## gas-phase MoO2I2···AlCl3 adduct formed prior to ligand exchange to MoO2ClI and AlCl2I, singlet
ωB97X-D3(BJ) results
entropy at 298 K and 1 bar relative to the separated reactants: -171.5 J/(mol K)
O-Al distance (additional bond between the two reactants): 1.85 Å
O-Al Mayer bond order (additional bond between the two reactants): 0.65
total Hirshfeld charge on the first reactant's atoms: 0.22 e

## pre-reaction complex in the gas-phase reaction of MoO2Br2 with cyclo[OSiH2OSiH2OSiH2OSiH2] to give MoO2(OSiH2OSiH2OSiH2OSiH2Br)Br, singlet; second reactant: a molecular model of a siloxane ring of four Si; surface modeled: silica
ωB97X-D3(BJ) results
entropy at 298 K and 1 bar relative to the separated reactants: -188.6 J/(mol K)
total Hirshfeld charge on the first reactant's atoms: 0.08 e

## the reactant complex of the gas-phase protolysis NbF5 + HN(CH3)2 → Nb(N(CH3)2)F4 + HF, singlet
ωB97X-D3(BJ) results
entropy at 298 K and 1 bar relative to the separated reactants: -169.7 J/(mol K)
total Hirshfeld charge on the first reactant's atoms: -0.25 e

## product complex for WF6 + Si(OSiH3)3 → WF5 + SiF(OSiH3)3 in the gas phase, doublet; second reactant: a molecular model of an E′ centre, which is a threefold Si with an unpaired electron; surface modeled: silica
ωB97X-D3(BJ) (ωB97X-V for some structures) results
entropy at 298 K and 1 bar relative to the separated reactants: -187.4 J/(mol K)

## an intermediate of the gas-phase ligand exchange Al(CH3)2Cl + AlH3 → AlH(CH3)Cl + AlH2(CH3), singlet, with both the old and the new bonds
ωB97X-D3(BJ) results
entropy at 298 K and 1 bar relative to the separated reactants: -157.6 J/(mol K)
Al-Al distance (additional bond between the two reactants): 2.56 Å
Al-Al Mayer bond order (additional bond between the two reactants): 0.31
total Hirshfeld charge on the first reactant's atoms: 0.04 e

## the reactant complex of the gas-phase protolysis AlH(CH3)2 + N2H4 → Al(NH2NH)(CH3)2 + H2, singlet
ωB97X-D3(BJ) results
entropy at 298 K and 1 bar relative to the separated reactants: -160.9 J/(mol K)
total Hirshfeld charge on the first reactant's atoms: -0.29 e

## the reactant complex of the gas-phase ligand exchange NiCp2 + AlH3 → NiHCp + AlH2Cp, triplet
ωB97X-D3(BJ) results
entropy at 298 K and 1 bar relative to the separated reactants: -121.2 J/(mol K)
total Hirshfeld charge on the first reactant's atoms: 0.18 e
net spin population on the first reactant's atoms: 2.00

## reactant complex of the gas-phase ligand exchange Pt(acac)2 + Al(CH3)3 → Pt(acac)(CH3) + Al(acac)(CH3)2, singlet; acac: acetylacetonate
ωB97X-D3(BJ) results
entropy at 298 K and 1 bar relative to the separated reactants: -174.7 J/(mol K)
total Hirshfeld charge on the first reactant's atoms: 0.36 e

## product complex of the gas-phase ligand exchange Hf(N(CH3)2)4 + AlH3 → HfH(N(CH3)2)3 + AlH2(N(CH3)2), singlet
ωB97X-D3(BJ) results
entropy at 298 K and 1 bar relative to the separated reactants: -181.6 J/(mol K)
N-Al distance (additional bond between the two reactants): 1.92 Å
N-Al Mayer bond order (additional bond between the two reactants): 0.65
total Hirshfeld charge on the first reactant's atoms: 0.23 e

## reactant complex of the gas-phase ligand exchange ZnCl2 + SiH3N(CH3)2 → Zn(N(CH3)2)Cl + SiH3Cl, singlet
ωB97X-D3(BJ) results
entropy at 298 K and 1 bar relative to the separated reactants: -157.9 J/(mol K)
total Hirshfeld charge on the first reactant's atoms: -0.20 e

## the reactant complex of the gas-phase protolysis Ir(EtCp)(cod) + CH3OH → Ir(CH3O)(cod) + EtCpH, singlet; EtCpH: 1-ethylcyclopentadiene, cod: 1,5-cyclooctadiene
ωB97X-D3(BJ) results
entropy at 298 K and 1 bar relative to the separated reactants: -151.2 J/(mol K)
total Hirshfeld charge on the first reactant's atoms: 0.05 e

## product complex of the gas-phase reaction RuCp2 + SiCl(OSiH3)3 → RuCpCl + Si(OSiH3)3(cyclo[CHCHCHCHCH]), singlet; second reactant: a molecular model of a chloride; surface modeled: silica
ωB97X-D3(BJ) results
entropy at 298 K and 1 bar relative to the separated reactants: -197.1 J/(mol K)
Ru-Si distance (additional bond between the two reactants): 2.20 Å
Ru-Si Mayer bond order (additional bond between the two reactants): 0.75
Ru-H distance (shorter additional bond between the two reactants): 1.71 Å
Ru-H Mayer bond order (shorter additional bond between the two reactants): 0.40
Ru-H distance (longer additional bond between the two reactants): 1.72 Å

## the reactant complex of the gas-phase reaction Al(CH3CH(CH3)O)(CH3)2 + SiH3NHSiH3 → Al(N(SiH3)2)(CH3)2 + CH3CH(CH3)OH, singlet; second reactant: a molecular model of an imide bridge; surface modeled: silicon nitride
ωB97X-D3(BJ) results
entropy at 298 K and 1 bar relative to the separated reactants: -212.7 J/(mol K)
total Hirshfeld charge on the first reactant's atoms: -0.26 e

## encounter complex in the gas-phase protolytic reaction of AlCl3 with HI yielding AlCl2I and HCl, singlet
ωB97X-D3(BJ) results
entropy at 298 K and 1 bar relative to the separated reactants: -115.6 J/(mol K)
total Hirshfeld charge on the first reactant's atoms: -0.31 e

## product complex for the gas-phase ligand-exchange reaction CrO2Cl2 + Al(CH3)3 → CrO2(CH3)Cl + Al(CH3)2Cl, singlet
ωB97X-D3(BJ) results
entropy at 298 K and 1 bar relative to the separated reactants: -164.1 J/(mol K)
O-Al distance (additional bond between the two reactants): 1.99 Å
O-Al Mayer bond order (additional bond between the two reactants): 0.41
total Hirshfeld charge on the first reactant's atoms: -0.09 e

## intermediate of the gas-phase silylation Ir(C2H4)2Cp + SiH4 → Ir(C2H4)2(SiH3) + CpH, singlet, whose only reacting bonds are the old Ir-C and the new Ir-Si
ωB97X-D3(BJ) results
entropy at 298 K and 1 bar relative to the separated reactants: -146.9 J/(mol K)
Ir-H distance (additional bond between the two reactants): 1.58 Å
Ir-H Mayer bond order (additional bond between the two reactants): 0.78
total Hirshfeld charge on the first reactant's atoms: 0.12 e

## product complex for the gas-phase ligand-exchange reaction RhF6 + Al(CH3)3 → Rh(CH3)F5 + Al(CH3)2F, quartet
ωB97X-D3(BJ) results
entropy at 298 K and 1 bar relative to the separated reactants: -115.7 J/(mol K)
F-Al distance (shorter additional bond between the two reactants): 1.76 Å
F-Al Mayer bond order (shorter additional bond between the two reactants): 0.70
F-Al distance (longer additional bond between the two reactants): 1.90 Å
F-Al Mayer bond order (longer additional bond between the two reactants): 0.44
total Hirshfeld charge on the first reactant's atoms: -0.54 e

## reactant complex of the gas-phase reaction Ru(tmm)(CO)2 + Si(OOH)(OSiH3)3 → RuH(OOSi(OSiH3)3)(tmm)(CO)2, singlet; second reactant: a molecular model of a hydroperoxide; surface modeled: silica; tmm: trimethylenemethane
ωB97X-D3(BJ) results
entropy at 298 K and 1 bar relative to the separated reactants: -222.9 J/(mol K)
Ru-Si distance (additional bond between the two reactants): 2.42 Å
Ru-Si Mayer bond order (additional bond between the two reactants): 0.66
Ru-H distance (additional bond between the two reactants): 1.64 Å
Ru-H Mayer bond order (additional bond between the two reactants): 0.51
C-Si distance (additional bond between the two reactants): 2.84 Å

## an intermediate of the gas-phase ligand exchange MoOCl4 + AlI3 → MoOCl3I + AlClI2, singlet, with both the old and the new bonds
ωB97X-D3(BJ) results
entropy at 298 K and 1 bar relative to the separated reactants: -170.0 J/(mol K)
total Hirshfeld charge on the first reactant's atoms: 0.19 e

## the reactant complex of the gas-phase oxidative addition IrCl3 + HCl → IrHCl4, triplet
ωB97X-D3(BJ) results
entropy at 298 K and 1 bar relative to the separated reactants: -135.3 J/(mol K)
total Hirshfeld charge on the first reactant's atoms: -0.28 e
net spin population on the first reactant's atoms: 1.96

## an intermediate of the gas-phase ligand exchange MoO2F2 + BH3 → MoH(O)2F + BH2F, singlet, whose only reacting bonds are the old Mo-F and the new Mo-H, off the path
ωB97X-D3(BJ) results
entropy at 298 K and 1 bar relative to the separated reactants: -130.2 J/(mol K)
O-B distance (additional bond between the two reactants): 1.36 Å
O-B Mayer bond order (additional bond between the two reactants): 1.11
total Hirshfeld charge on the first reactant's atoms: -0.07 e

## product complex for the gas-phase ligand-exchange reaction TiF4 + AlCl3 → TiClF3 + AlCl2F, singlet
ωB97X-D3(BJ) results
entropy at 298 K and 1 bar relative to the separated reactants: -153.5 J/(mol K)
F-Al distance (additional bond between the two reactants): 1.78 Å
F-Al Mayer bond order (additional bond between the two reactants): 0.66
total Hirshfeld charge on the first reactant's atoms: -0.05 e

## prereactive complex in the gas-phase abstraction reaction of Cl atoms with AlH(CH3)2 forming Al(CH3)2 and HCl, doublet
ωB97X-D3(BJ) results
entropy at 298 K and 1 bar relative to the separated reactants: -99.6 J/(mol K)
Al-Cl distance (additional bond between the two reactants): 2.12 Å
Al-Cl Mayer bond order (additional bond between the two reactants): 1.10
total Hirshfeld charge on the first reactant's atoms: 0.26 e
net spin population on the first reactant's atoms: 0.97

## encounter complex in the gas-phase protolytic reaction of TiF4 with CH3OH yielding Ti(CH3O)F3 and HF, singlet
ωB97X-D3(BJ) results
entropy at 298 K and 1 bar relative to the separated reactants: -134.3 J/(mol K)
total Hirshfeld charge on the first reactant's atoms: -0.24 e

## product complex of the gas-phase reaction Ti(N(CH3)2)4 + C6H5OH → Ti(OC6H5)(N(CH3)2)3 + HN(CH3)2, singlet; second reactant: a molecular model of a phenolic hydroxyl; surface modeled: an oxidised carbon mask, or a resist
ωB97X-D3(BJ) results
entropy at 298 K and 1 bar relative to the separated reactants: -201.0 J/(mol K)
total Hirshfeld charge on the first reactant's atoms: 0.15 e

## intermediate of the gas-phase ligand exchange Pt(MeCp)(CH3)3 + AlH3 → PtH(MeCp)(CH3)2 + AlH2(CH3), singlet, with both the old and the new bonds
ωB97X-D3(BJ) results
entropy at 298 K and 1 bar relative to the separated reactants: -163.4 J/(mol K)
Pt-Al distance (additional bond between the two reactants): 2.49 Å
Pt-Al Mayer bond order (additional bond between the two reactants): 0.46
H-Al distance (additional bond between the two reactants): 1.99 Å
H-Al Mayer bond order (additional bond between the two reactants): 0.15
total Hirshfeld charge on the first reactant's atoms: 0.14 e

## product complex for the gas-phase ligand-exchange reaction HfCl4 + Si2H6 → HfHCl3 + SiH3SiH2Cl, singlet
ωB97X-D3(BJ) results
entropy at 298 K and 1 bar relative to the separated reactants: -154.2 J/(mol K)
Hf-Si distance (additional bond between the two reactants): 3.22 Å
Hf-Si Mayer bond order (additional bond between the two reactants): 0.18
Hf-H distance (additional bond between the two reactants): 2.25 Å
Hf-H Mayer bond order (additional bond between the two reactants): 0.17
total Hirshfeld charge on the first reactant's atoms: -0.09 e

## product complex for the gas-phase ligand-exchange reaction Ga(CH3)3 + AlH(CH3)2 → GaH(CH3)2 + Al(CH3)3, singlet
ωB97X-D3(BJ) results
entropy at 298 K and 1 bar relative to the separated reactants: -179.6 J/(mol K)
Ga-Al distance (additional bond between the two reactants): 2.57 Å
Ga-Al Mayer bond order (additional bond between the two reactants): 0.27
Ga-C distance (additional bond between the two reactants): 2.20 Å
Ga-C Mayer bond order (additional bond between the two reactants): 0.52
total Hirshfeld charge on the first reactant's atoms: -0.09 e

## product complex of the gas-phase silylation Ta((CH3)3CN)(N(CH3)2)3 + SiH4 → Ta((CH3)3CN)(N(CH3)2)2(SiH3) + HN(CH3)2, singlet
ωB97X-D3(BJ) results
entropy at 298 K and 1 bar relative to the separated reactants: -140.7 J/(mol K)
total Hirshfeld charge on the first reactant's atoms: 0.13 e

## product complex for the gas-phase ligand-exchange reaction MoCl5 + BH3 → MoHCl4 + BH2Cl, doublet
ωB97X-D3(BJ) (ωB97X-V for some structures) results
entropy at 298 K and 1 bar relative to the separated reactants: -144.5 J/(mol K)

## product complex for the gas-phase ligand-exchange reaction MoOF4 + Al(CH3)2Cl → MoOClF3 + Al(CH3)2F, singlet
ωB97X-D3(BJ) (ωB97X-V for some structures) results
entropy at 298 K and 1 bar relative to the separated reactants: -173.6 J/(mol K)

## product complex of the gas-phase ligand exchange Ir(MeCp)(cod) + Al(CH3)3 → Ir(CH3)(cod) + Al(MeCp)(CH3)2, singlet; cod: 1,5-cyclooctadiene
ωB97X-D3(BJ) results
entropy at 298 K and 1 bar relative to the separated reactants: -196.5 J/(mol K)
Ir-Al distance (additional bond between the two reactants): 2.46 Å
Ir-Al Mayer bond order (additional bond between the two reactants): 0.53
total Hirshfeld charge on the first reactant's atoms: 0.19 e